First-principles data

bare Cu(111), reaction CoCp2 → C10H9Co* + H* (by C-H scission; CoCp2 = bis(cyclopentadienyl)cobalt), 0.88 nm² cell by optB88-vdW//r2SCAN+rVV10 (remark: not checked against measurements) => energy change from isolated reactants to adsorbed products, surface annealed -0.84 eV
monolayer Ga₂Se₃ in the α-In₂Se₃ structure, at +2% biaxial strain, uniform polarization reversal at fixed lattice, starting with the fourfold metal below and sixfold above, s is the path length over all atoms by r2SCAN+rVV10 (remark: not checked against measurements) => electrostatic potential discontinuity Δφ(s = 2.04 Å), upper vacuum minus lower -0.17 V, electrostatic potential discontinuity Δφ(s = 2.33 Å), upper vacuum minus lower 0.00 V